| formula | symmetry | method | remark | mean Fermi velocity [10⁵ m/s] |
|---|---|---|---|---|
| TaW2Ru intermetallic | F-43m | DFT-PBEsol | doubtful | 4.191 |